{"compound": "CuGa2Sc", "space_group": "Cmcm", "method": "r2SCAN", "interband imaginary permittivity ε″ at 0.5 eV": 42, "interband imaginary permittivity ε″ at 0.75 eV": 30, "interband imaginary permittivity ε″ at 1 eV": 25, "interband imaginary permittivity ε″ at 1.25 eV": 23, "interband imaginary permittivity ε″ at 1.5 eV": 19, "interband imaginary permittivity ε″ at 2 eV": 19}
{"compound": "AgMg2Sn", "space_group": "P4/mmm", "method": "r2SCAN", "interband imaginary permittivity ε″ at 3 eV": 14, "interband imaginary permittivity ε″ at 5 eV": 2.9}
{"compound": "Fe5Ta4Ti", "space_group": "P4/mmm", "method": "r2SCAN", "interband imaginary permittivity ε″ at 3 eV": 21, "interband imaginary permittivity ε″ at 5 eV": 14}
{"compound": "Ge4Ni4ScTi2", "space_group": "Immm", "method": "r2SCAN", "interband imaginary permittivity ε″ at 0.5 eV": 37, "interband imaginary permittivity ε″ at 0.75 eV": 23, "interband imaginary permittivity ε″ at 1 eV": 26, "interband imaginary permittivity ε″ at 1.25 eV": 27, "interband imaginary permittivity ε″ at 1.5 eV": 28, "interband imaginary permittivity ε″ at 2 eV": 24}
{"compound": "NpRh3Zn2", "space_group": "P-3m1", "method": "r2SCAN", "interband imaginary permittivity ε″ at 3 eV": 16, "interband imaginary permittivity ε″ at 5 eV": 9.1}
{"compound": "Ba2NiAs2", "space_group": "C2/m", "method": "r2SCAN+rVV10", "interband imaginary permittivity ε″ at 0.5 eV": 17, "interband imaginary permittivity ε″ at 0.75 eV": 6.4, "interband imaginary permittivity ε″ at 1 eV": 4.8, "interband imaginary permittivity ε″ at 1.25 eV": 12, "interband imaginary permittivity ε″ at 1.5 eV": 14, "interband imaginary permittivity ε″ at 2 eV": 11}
{"compound": "Ga3NiTa2", "space_group": "P63/mmc", "method": "r2SCAN", "interband imaginary permittivity ε″ at 3 eV": 16, "interband imaginary permittivity ε″ at 5 eV": 12}
{"compound": "Cu2Pd9Sc", "space_group": "P4/mmm", "method": "r2SCAN", "interband imaginary permittivity ε″ at 3 eV": 11, "interband imaginary permittivity ε″ at 5 eV": 6.5}